First-principles data

r2SCAN meta-GGA gives monoclinic Ca2Zn2S3Se [No. 6] a mean distance d_avg of the 4 nearest atoms from the Ca site of 2.779 Å.